Calculations on Pt₃Tl (space group Pm3̄m) with r2SCAN+SOC yield a volume per atom of 16.7 A^3/atom.